Simulation summary

transition-state theory on r²SCAN+rVV10 predicts that the reaction Ru(chd)(CO)3 → Ru(chd)(CO)2* + CO (Ru(chd)(CO)3 = tricarbonyl(1,3-cyclohexadiene)ruthenium) at a full inhibitor layer of bis(dimethylamino)dimethylsilane (bound by SiMe2(NMe2)2 + H* → SiC4H12N* + C2H7N; 2.1 per nm²), less one molecule per cell, on amorphous SiO2 with 4.1 OH per nm² (1.45 nm² cell, gas at 10 Pa) (remark: not checked against measurements; one patch of a glass that a learned potential made; the reference layer relaxed to a lower form; the slab has a lower form; with estimated vibrations) has an Arrhenius activation energy for reaction from the adsorbed state (250 °C) of 1.66 eV, a log10 of the frequency factor for reaction of the adsorbed molecule in s⁻¹ at 250 °C of 14.5, a log10 of the rate constant from the adsorbed state in s⁻¹ at 250 °C of -1.5, a log10 of the rate constant of the reverse reaction in s⁻¹ at 250 °C of 10.4, an Arrhenius activation energy for product desorption into the gas phase at 250 °C of 0.24 eV and a log₁₀ of the Arrhenius prefactor for desorption of the gaseous reaction product, in s⁻¹, at 250 °C of 13.5.